crystal, symmetry, system, method, "static ω(Γ) of the lowest optical branch at room temperature (SCPH, MLIP) [cm⁻¹]"
K3CoF6, Fm-3m, temperature: 300, "PET-OMat, anharmonic (SCPH), static frequency at 300 K, on a structure that the potential relaxed and DFT didn't", -45